First-principles data

monoclinic ordered Sn$_{0.4}$Ge$_{0.6}$Se (C2/m, #12), -1% (001) biaxial strain by DFT-PBEsol => maximum first-shell bond length around tin 2.952 Å, lattice strain Δd/d$_0$ of the (001) planes 0.664 %
Y2Sc3In2N7 (R3m) by PET-OMat-S+D3(BJ) (machine-learned potential) => enthalpy of formation -1.39 eV atom⁻¹